Computed values

According to r²SCAN, Sr2MgGa3Sn4 (P-4m2) has a volume of 27 Å³ per atom.
According to r²SCAN, BaNi2Ga5 (Immm, #71) has a volume of 18 Å³ per atom.